According to HSE06 hybrid DFT, Cd5SSeTe3 (R3m) (-1.6% uniaxial strain along [0001]) has an average transverse strain of 0.475 %.

At the GGA-PBEsol level, Ga2Al2N3P (P3m1) (+1.6% uniaxial strain along [1-100]) shows an average transverse strain of -0.411 %.

According to r2SCAN meta-GGA, AcSBr (P4/nmm) (-1.2% uniaxial strain along [001]) has an average transverse strain of 0.252 %.

At the r2SCAN meta-GGA level, AlTa3C2 MAX phase (+1% uniaxial strain along [1-100]) shows an average transverse strain of -0.234 %.